First-principles data

| Compound | Symmetry | Case | Method | Remark | Result |
|---|---|---|---|---|---|
| Al4As3GaN2 | R3m, no. 160 | (0001) plane strained biaxially by +0.75% | r2SCAN+SOC | - | density of states within about 0.2 eV of the Fermi energy 0.033 states/eV per atom; energy relative to the unstrained structure 1.188 meV/atom; average in-plane stress (σxx + σyy)/2 (tensile > 0) 1.451 GPa |
| NbW3 | P4_2/mmc, no. 131 | - | LDA | - | density of states within about 0.2 eV of the Fermi energy 0.675 states/eV per atom |
| Al5PtRu4 | P4/mmm, no. 123 | - | WC | - | density of states within about 0.2 eV of the Fermi energy 0.621 states/eV per atom |
| As2Ba2OPb2 | I4/mmm, no. 139 | fixed Ba2Ca2As2O cell | HSE06 | - | density of states within about 0.2 eV of the Fermi energy 0.066 states/eV per atom |
| ordered Ba0.5Sr0.5NbO3 | Fm-3m, no. 225 | at p = 5 GPa | PBEsol | - | density of states within about 0.2 eV of the Fermi energy 0.228 states/eV per atom |
| Pb2HgSnSe4 | P2/m | - | rVV10 | - | density of states within about 0.2 eV of the Fermi energy 0.162 states/eV per atom |
| Fe3Cu4Ga | P4/mmm | on the lattice of Fe3Co4Ga | optB88-vdW | - | density of states within about 0.2 eV of the Fermi energy 0.655 states/eV per atom; spin polarization P close to the Fermi level -43.52 %; largest single-site spin moment (m_max) 2.476 μ_B |
| LaPtGe3 | I4mm | - | PBEsol | - | density of states within about 0.2 eV of the Fermi energy 0.264 states/eV per atom; G_Hill 42.05 GPa; polycrystalline Young's modulus (Hill) 111.6 GPa; single-crystal elastic constant C11 158.9 GPa; single-crystal elastic constant C12 87.34 GPa; single-crystal elastic constant C13 79.39 GPa |
| BaGaSr2 | P4/mmm, no. 123 | - | PBEsol | - | density of states within about 0.2 eV of the Fermi energy 1.216 states/eV per atom; average Fermi velocity 2.599 10⁵ m/s; G_Hill 11.30 GPa; polycrystalline Young's modulus (Hill) 27.66 GPa; single-crystal elastic constant C11 36.03 GPa; single-crystal elastic constant C12 7.09 GPa |
| C3HfNbW | I4mm, no. 107 | - | r2SCAN | - | density of states within about 0.2 eV of the Fermi energy 0.370 states/eV per atom; orientationally averaged unscreened plasma frequency 6.094 eV; basal-plane Drude plasma energy ħω_p 6.596 eV; free-carrier plasma energy in the c direction 4.938 eV; ρ × λ (directional average) 9.060 10⁻¹⁶ Ω m²; in-plane ρ0 × λ (⊥ c) 7.911 10⁻¹⁶ Ω m² |
| ZrNi2Si2 | I4/mmm | -0.75% biaxial strain in the (110) plane | HSE12s | - | density of states within about 0.2 eV of the Fermi energy 0.332 states/eV per atom; energy relative to the unstrained structure 1.560 meV/atom; average in-plane stress (σxx + σyy)/2 (tensile > 0) -2.485 GPa |
| Mo4Nb3W2 | P-3m1, no. 164 | - | MS-PBEl | doubtful | density of states within about 0.2 eV of the Fermi energy 0.542 states/eV per atom |
| AuCHf2 | R3m, no. 160 | - | r2SCAN+SOC | - | density of states within about 0.2 eV of the Fermi energy 0.865 states/eV per atom; average Fermi velocity 2.771 10⁵ m/s |
| Bi2BrO4Tm | P4/mmm, no. 123 | (001) plane strained biaxially by -0.75% | r2SCAN | - | density of states within about 0.2 eV of the Fermi energy 0.647 states/eV per atom; spin polarization P close to the Fermi level -100 %; largest single-site spin moment (m_max) 1.919 μ_B; energy relative to the unstrained structure 1.439 meV/atom; average in-plane stress (σxx + σyy)/2 (tensile > 0) -1.858 GPa |
| LaSiGe | P6/mmm | - | BLYP | - | density of states within about 0.2 eV of the Fermi energy 0.709 states/eV per atom |
| ScZn2 | P6/mmm | -3% biaxial strain in the (0001) plane, other dimensions held | rSCAN | - | density of states within about 0.2 eV of the Fermi energy 0.532 states/eV per atom; average Fermi velocity 5.598 10⁵ m/s |
| WPt | Pmma | - | HISS+SOC | - | density of states within about 0.2 eV of the Fermi energy 0.322 states/eV per atom; average Fermi velocity 6.541 10⁵ m/s |
| B2Cr2In | Cmmm, no. 65 | +4.5% [010] uniaxial strain | r2SCAN+rVV10 | - | density of states within about 0.2 eV of the Fermi energy 0.706 states/eV per atom |
| Sr2SnPbSi | Pm | -2.4% biaxial strain in the (010) plane | HSE06 | - | density of states within about 0.2 eV of the Fermi energy 0.280 states/eV per atom; energy relative to the unstrained structure 11.73 meV/atom; average in-plane stress (σxx + σyy)/2 (tensile > 0) -2.558 GPa |
| Ag2HfIr | P4/mmm, no. 123 | - | PBEsol | - | density of states within about 0.2 eV of the Fermi energy 0.822 states/eV per atom; average Fermi velocity 3.297 10⁵ m/s; G_Hill 37.94 GPa; polycrystalline Young's modulus (Hill) 106.0 GPa; single-crystal elastic constant C11 234.5 GPa; single-crystal elastic constant C12 202.3 GPa |
| Cr3Hf2Mn | R-3m, no. 166 | [11-20] axis strained by +3.6%, remaining dimensions unchanged | AM05 | - | density of states within about 0.2 eV of the Fermi energy 0.722 states/eV per atom; energy relative to the unstrained structure 16.68 meV/atom; applied uniaxial stress (σ > 0 for tension) 10.43 GPa |
| molybdenum monophosphide (MoP) | P-6m2, no. 187 | shear strain of +1.5% between the [11-20] and [1-100] directions | HSE06 | - | density of states within about 0.2 eV of the Fermi energy 0.290 states/eV per atom; average Fermi velocity 7.829 10⁵ m/s; energy relative to the unstrained structure 1.305 meV/atom; τ_shear 1.990 GPa |
| GeIn | Fd-3m, no. 227 | - | TM | - | density of states within about 0.2 eV of the Fermi energy 0.525 states/eV per atom |
| Au2HgS3SnTe | Cm, no. 8 | - | PBEsol+D3(BJ) | - | density of states within about 0.2 eV of the Fermi energy 0.110 states/eV per atom |